{"compound": "diamond-cubic Ge", "space_group": "Fd-3m", "system": "In on Ge's site next to interstitial H, at the measured lattice, charge 0, atom: Ge with 1 H at 1.57 Å and 3 Ge at 2.43 Å, 1.6 Å from the defect", "method": "PBEsol ΔSCF on r2SCAN geometries", "remark": "such values missed their lab check; one k-point can split like atoms by about 0.3 eV", "core-level Ge 2p binding-energy shift (relative to the perfect crystal) [eV]": 0.21}
{"compound": "acac ligand detachment from Ir(acac)3* to give Ir(acac)2* + acac* on Ir(211) with H preadsorbed at 5.5 × 10¹⁴ atoms/cm²", "system": "1.82 nm² cell, acac: acetylacetonate", "method": "harmonic transition-state theory on RPBE//rev-vdW-DF2", "remark": "DFT didn't follow the whole path; may be too fast, as any rise to the separated fragments isn't counted; the reactant is unbound in this method, so this means little", "log10 of the forward rate constant in s⁻¹ (200 °C)": -1.0, "log10 of the forward rate constant in s⁻¹ (300 °C)": 1.7, "log10 of the forward rate constant in s⁻¹ (400 °C)": 3.7}
{"compound": "Si₀.₅Ge₀.₅(100)-(2×1) with one H per dimer atom plus 0.8 additional O per nm²", "system": "recoil ejection of SiO from the surface, outward-normal kick to the whole SiO group incl. shared ligands, 3 Si-Ge and 1 O-Si bonds to the surface, Si 2.83 Å below the highest atom, 1.22 nm² cell, 0 K, one trajectory, 10.31 eV recoil", "method": "r2SCAN molecular dynamics", "rise of the SiO (at 87.3 fs) [Å]": 3.51, "rise of the SiO (at 105.3 fs) [Å]": 4.02, "rise of the SiO (at 123.3 fs) [Å]": 4.51, "rise of the SiO (at 142.8 fs) [Å]": 5.02, "rise of the SiO (at 162.3 fs) [Å]": 5.53}
{"compound": "stibnite Sb₂S₃", "system": "Au at the Sb position (Au(Sb)), Wyckoff position 4c, coordinated by 6 S at an average distance of 2.84 Å", "method": "HSE06", "remark": "a further charge may be stable", "highest stable charge [e]": 2, "lowest stable charge [e]": -2}